Calculated properties

At the HSE03 level, F6 Fr1 Os1 (R-3m) shows a G_VRH of 4.91 GPa, a Hill Young's modulus E_H of 12.85 GPa, a C11 of 21.21 GPa, a C12 of 8.77 GPa, a C13 of 5.14 GPa and a C33 of 20.34 GPa.
According to SevenNet-0 (machine-learned potential), Ga4AlAsSb4 (R3m) has a G_VRH of 17.72 GPa, a Hill Young's modulus E_H of 46.94 GPa, a C11 of 69.67 GPa, a C12 of 32.83 GPa, a C13 of 30.61 GPa and a C33 of 73.59 GPa.
At the PET-OMat-S (machine-learned potential) level, Mg4PdAl (I422) shows a G_VRH of 18.28 GPa, a Hill Young's modulus E_H of 49.53 GPa, a C11 of 66.64 GPa, a C12 of 59.47 GPa, a C13 of 38.50 GPa and a C33 of 107.1 GPa.
At the DFT-PBEsol level, Al2 As1 Bi3 In2 (P3m1) shows a G_VRH of 19.51 GPa, a Hill Young's modulus E_H of 50.88 GPa, a C11 of 70.82 GPa, a C12 of 33.39 GPa, a C13 of 23.55 GPa and a C33 of 87.39 GPa.
At the PET-OMat-S (machine-learned potential) level, Ge3 Mg2 Pd2 Sn1 Sr2 (C2) shows a G_VRH of 30.90 GPa, a Hill Young's modulus E_H of 78.65 GPa, a highest zone-center phonon frequency of the computed cell of 271.6 cm-1, an enthalpy of mixing ΔH_mix from the I-4m2 end members SrMgPdGe2 and SrMgPdSn2 of 4.528 meV atom⁻¹, a Hill-averaged Poisson ratio of 0.273 and a speed of sound (longitudinal, polycrystalline) of 4.152 km s⁻¹.
According to MACE-MPA-0 (machine-learned potential), SiCO4 (P1) has a G_VRH of 36.26 GPa, a Hill Young's modulus E_H of 90.85 GPa, a highest zone-center phonon frequency of the computed cell of 1144 cm-1, an enthalpy of mixing ΔH_mix from the P1 end members SiO2 and CO2 of 51.89 meV atom⁻¹, a Hill-averaged Poisson ratio of 0.253 and a speed of sound (longitudinal, polycrystalline) of 6.892 km s⁻¹.
At the MACE-MPA-0 (machine-learned potential) level, Ag1 Al1 Au2 (R-3m) shows a G_VRH of 18.43 GPa, a Hill Young's modulus E_H of 51.53 GPa, a C11 of 90.57 GPa, a C12 of 65.84 GPa, a C13 of 85.78 GPa and a C33 of 167.2 GPa.
According to PET-OMat-S (machine-learned potential), Ge1 N4 Si1 Zn2 (I-42m) has a G_VRH of 104.9 GPa, a Hill Young's modulus E_H of 263.1 GPa, a C11 of 264.9 GPa, a C12 of 142.9 GPa, a C13 of 128.7 GPa and a C33 of 278.0 GPa.
According to SevenNet-0 (machine-learned potential), Al2 Fe3 Ga1 Ni3 Ta3 (Imm2) has a G_VRH of 20.07 GPa, a Hill Young's modulus E_H of 58.25 GPa, a highest zone-center phonon frequency of the computed cell of 295.4 cm-1, an enthalpy of mixing ΔH_mix from the F-43m end members TaFeNiAl and TaFeNiGa of -4.063 meV atom⁻¹, a Hill-averaged Poisson ratio of 0.451 and a speed of sound (longitudinal, polycrystalline) of 4.597 km s⁻¹.
According to PET-MAD-S 1.6 (machine-learned potential), Ga5AgS8 (F-43m) has a G_VRH of 14.47 GPa, a Hill Young's modulus E_H of 41.03 GPa, a C11 of 84.14 GPa, a C12 of 82.77 GPa, a C44 of 44.98 GPa and a Hill-averaged Poisson ratio of 0.418.
According to Stillinger-Weber (force field), Hg5 S3 Se1 Te1 (R3m) has a G_VRH of 18.99 GPa, a Hill Young's modulus E_H of 51.31 GPa, a C11 of 81.75 GPa, a C12 of 45.59 GPa, a C13 of 42.93 GPa and a C33 of 91.47 GPa.
According to DFT-PBEsol, Ge1 Si7 (I-42m) has a G_VRH of 60.63 GPa, a Hill Young's modulus E_H of 148.8 GPa, a C11 of 152.1 GPa, a C12 of 60.04 GPa and a C13 of 60.07 GPa.
According to PET-OMat-S (machine-learned potential), Ag1 Sc1 Y2 (P4mm) has a G_VRH of 19.85 GPa, a Hill Young's modulus E_H of 52.16 GPa, a C11 of 68.34 GPa, a C12 of 31.14 GPa, a C13 of 41.79 GPa and a C33 of 54.17 GPa.
At the DFT-PBEsol level, LiCdSeCl (R3m) shows a G_VRH of 10.28 GPa, a Hill Young's modulus E_H of 27.75 GPa, a C11 of 56.58 GPa, a C12 of 29.65 GPa and a C13 of 18.61 GPa.
At the MACE-MPA-0 (machine-learned potential) level, S2 Te1 Y2 (P-3m1) shows a G_VRH of 24.93 GPa, a Hill Young's modulus E_H of 65.98 GPa, a C11 of 94.12 GPa, a C12 of 51.56 GPa, a C13 of 45.31 GPa and a C33 of 88.51 GPa.
According to PET-MAD-S 1.6 (machine-learned potential), Ba2MgBi2 (Cmc21) has a G_VRH of 14.21 GPa, a Hill Young's modulus E_H of 35.55 GPa, a Hill-averaged Poisson ratio of 0.251, a speed of sound (longitudinal, polycrystalline) of 2.703 km s⁻¹, a polycrystalline transverse sound velocity of 1.559 km s⁻¹ and a θ_D from elastic constants of 149.8 K.